DFT results

With r2SCAN+D3(BJ), we obtain for a neutral molybdenum vacancy (site 2 of 2) in Ta2Mo2SSe7 [P3m1, no. 156] (36-atom cell) a density of states within about 0.4 eV of the Fermi energy of 0.575 states/eV per atom.
With r²SCAN, we obtain for the (010) surface plane of titanium dioxide [Pnma, no. 62] (9.4 Å film) an ionisation energy of 7.68 eV. Experiment gives TiO2 (phase not stated) an ionisation energy of 7.3 eV.
With WC, we obtain for the (110) surface of TaNb3 [Fm-3m] (4.6 Å film) a density of states within about 0.2 eV of the Fermi energy of 1.301 states/eV per atom.
With GGA-PBEsol, we obtain for the (11-20) surface plane of ordered SnSe0.5Te0.5 [R-3m, no. 166] (4.3 Å film) an ionisation energy of 4.74 eV.
With GGA-PBEsol, we obtain for a neutral Al-on-In antisite in InAlSb2 [P3m1] (36-atom cell) an average outward relaxation of the first-neighbor shell around the defect of -0.115 Å and a maximum host-atom displacement of 0.122 Å.
Calculations on the (001) surface plane of orthorhombic chromium monoboride (5.8 Å film) with GGA-PBEsol yield a magnetization M of 0.29 Bohr magnetons per atom.
With DFT-LDA, we obtain for Co4NiSi10 [R-3m, no. 166] a lattice constant a of 3.733 Å and a c lattice constant of 45.78 Å.
With optB88-vdW, we obtain for the (10-10) surface of HfZr2N3 [P-3m1] (11.1 Å film) a workfunction of 4.03 eV.